First-principles data

Crystal, Space group, Theory, Result
Zn4Ga7O4N7HF, Pmn21, HSE06+D3, computed band gap E_g 2.5 eV
Bi8W4Te2O29, P1, r²SCAN+U, mass density 8.73 g/cm^3